First-principles data

formula	symmetry	case	functional	remark	result	observed
GaInN4Sc2	Pmmm	-	RS-DDH	-	calculated largest eigenvalue gap in the neighborhood of the Fermi level 1.193 eV; calculated gap between the highest occupied and lowest unoccupied levels 1.193 eV	-
MgS3Zn2	I-4m2	-	DFT (r2SCAN)	-	calculated largest eigenvalue gap in the neighborhood of the Fermi level 3.059 eV; calculated gap between the highest occupied and lowest unoccupied levels 3.059 eV	-
BrFILa	R3m	-	HSE06+D3(BJ)	-	calculated largest eigenvalue gap in the neighborhood of the Fermi level 3.968 eV; calculated gap between the highest occupied and lowest unoccupied levels 3.968 eV	-
O4PdS	C2/c	Te on the S site, 1 in 8	hybrid DFT (HSE06)	-	calculated largest eigenvalue gap in the neighborhood of the Fermi level 3.089 eV; calculated gap between the highest occupied and lowest unoccupied levels 3.089 eV	-
CuO8W2Y	P2/c	Ti on the Y site, 1 in 4	hybrid DFT (HSE06)	-	calculated largest eigenvalue gap in the neighborhood of the Fermi level 2.233 eV; calculated gap between the highest occupied and lowest unoccupied levels 2.233 eV; net spin magnetization integrated over the cell 1 μB; highest spin magnetic moment among all atomic sites 0.770 μB	-
alpha-O3SiSr	-	Sc on the Sr site (site 1 of 2), 1 in 6	hybrid DFT (HSE06)	-	calculated largest eigenvalue gap in the neighborhood of the Fermi level 5.329 eV; calculated gap between the highest occupied and lowest unoccupied levels 1.056 eV; net spin magnetization integrated over the cell 1 μB; highest spin magnetic moment among all atomic sites 0.640 μB	-
Mg4P6N12S	I-43m	Ca substituting for Mg, 1 in 8	hybrid DFT (HSE06)	-	calculated largest eigenvalue gap in the neighborhood of the Fermi level 6.193 eV; calculated gap between the highest occupied and lowest unoccupied levels 6.193 eV	-
cubic Hf3N4	I-43d	Lu on the Hf site, 1 in 24	SOGGA11	-	calculated largest eigenvalue gap in the neighborhood of the Fermi level 1.445 eV; calculated gap between the highest occupied and lowest unoccupied levels 0.000 eV	undoped Hf3N4 (cubic Th3P4 type, I-43d): band gap 1.8 eV (nearly direct; spectroscopy combined with theory, soft X-ray spectroscopy)
Cs2F6NaTl	Fm-3m	neutral native Na interstitial, 40-atom cell	DD-r2SCANH	doubtful	calculated largest eigenvalue gap in the neighborhood of the Fermi level 5.895 eV; net spin magnetization integrated over the cell 1 μB; highest spin magnetic moment among all atomic sites 0.135 μB	-
N6Ta3Y	P21/m	P on the N site (site 6 of 6), 1 in 24	DD-r2SCANH	-	calculated largest eigenvalue gap in the neighborhood of the Fermi level 1.015 eV; calculated gap between the highest occupied and lowest unoccupied levels 1.015 eV	-
CSi11	Pmm2	-	B3PW91	doubtful	calculated largest eigenvalue gap in the neighborhood of the Fermi level 0.622 eV; calculated gap between the highest occupied and lowest unoccupied levels 0.622 eV	-
chalcopyrite ZnSiAs2	I-42d	-	DFT (LDA)	-	calculated largest eigenvalue gap in the neighborhood of the Fermi level 0.924 eV; calculated gap between the highest occupied and lowest unoccupied levels 0.924 eV	band gap 1.74 eV